DFT results

Calculations on the (10-10) surface of PdNi in R-3m (6.2 Å film) with EAM (force field) yield a specific surface energy of 1.68 J/m^2. Calculations on a (110) slab of AlSb (t_film = 6.6 Å) with MS2 yield an electron affinity χ of 4.91 eV. As measured, it has an electron affinity of 3.65 eV (single crystal, (110) face, photoelectric threshold minus gap).